MoAl12 (Im-3), (110) surface, ending in half a plane of Al over 2 Al and 2 Al | DFT (r2SCAN) | tensile surface stress averaged over directions -0.4 N/m
orthorhombic PtSnTe (100) (Pca21), terminated by SnTe over 2 Pt | DFT (r2SCAN) | tensile surface stress averaged over directions -0.7 N/m
orthorhombic YbPdIn2 (010) (Cmcm), terminated by Pd over 2 In | DFT (r2SCAN) | tensile surface stress averaged over directions 1.1 N/m
tetragonal Rb3MnH5 (110) (I4/mcm), terminated by half a plane of Rb2H2 over Rb | DFT (r2SCAN) | tensile surface stress averaged over directions -0.1 N/m